r²SCAN run on Sr5ZrTi4O15 in Cmmm finished: mean electron mass = 0.94 electron masses
r²SCAN run on Kurrol's salt (NaPO3) in P21/c finished: mean electron mass = 0.53 electron masses